crystal	symmetry	case	functional	remark	result
CoPtCu2	P4mm	-	PBEsol	-	DOS within ~0.2 eV of E_F 0.668 states/eV per atom; average Fermi velocity 3.680 10⁵ m/s; spin polarization near E_F -43.66 %; Voigt–Reuss–Hill shear modulus 84.82 GPa; Young's modulus (Voigt–Reuss–Hill average) 223.5 GPa; elastic modulus C11 340.5 GPa
Al2Pd5Y	I4/mmm	-	r²SCAN	-	DOS within ~0.2 eV of E_F 0.260 states/eV per atom
Ti3AsSe3	P63/m	(10-10) surface, 8.5 Å film	PBEsol	-	DOS within ~0.2 eV of E_F 0.702 states/eV per atom
GdPdSb	-	(10-10) film, about 8 Å thick, with Au for the outermost Pd	PBEsol	-	DOS within ~0.2 eV of E_F 0.590 states/eV per atom; spin polarization near E_F -24.24 %; largest single-site spin moment (m_max) 7.042 Bohr magnetons
Ru3Nb2Ti	P-3m1	-	HISS	-	DOS within ~0.2 eV of E_F 0.565 states/eV per atom
FeZn2	I4/mmm	-	mBEEF	-	DOS within ~0.2 eV of E_F 0.384 states/eV per atom; average Fermi velocity 6.304 10⁵ m/s; spin polarization near E_F -33.05 %; largest single-site spin moment (m_max) 2.779 Bohr magnetons
In2Cu2AgNi	P3m1	(11-20) surface plane, thickness t = 8.8 Å	optPBE-vdW	-	DOS within ~0.2 eV of E_F 0.437 states/eV per atom
MgPtNiAl	F-43m	(110) surface, 12.8 Å film	HSE06	-	DOS within ~0.2 eV of E_F 0.392 states/eV per atom
MoV8	I4/mmm	(101) surface plane, thickness t = 8.5 Å	r2SCAN+SOC	-	DOS within ~0.2 eV of E_F 1.352 states/eV per atom
Ag6YMg5	P2/m	(001) surface plane, thickness t = 14.2 Å	r²SCAN	-	DOS within ~0.2 eV of E_F 0.396 states/eV per atom
B20 NiSi	P213	(001) surface, 8.9 Å film	BLYP	-	DOS within ~0.2 eV of E_F 0.310 states/eV per atom
Ni2As	Fm-3m	(111) surface plane, thickness t = 12.5 Å	HSE06	-	DOS within ~0.2 eV of E_F 0.651 states/eV per atom
Au3Ge2	P-1	(110) surface plane, thickness t = 8.9 Å	r²SCAN	doubtful	DOS within ~0.2 eV of E_F 0.338 states/eV per atom
RuSrSi2	P21/m	-	HSE12s	-	DOS within ~0.2 eV of E_F 0.349 states/eV per atom
ordered NbAs0.5P0.5	Imm2	(010) surface plane, thickness t = 5.1 Å	PBEsol	-	DOS within ~0.2 eV of E_F 0.971 states/eV per atom
Fe2GdB2	I4/mmm	-	HSE06	-	DOS within ~0.2 eV of E_F 0.312 states/eV per atom; spin polarization near E_F -28.08 %; largest single-site spin moment (m_max) 7.088 Bohr magnetons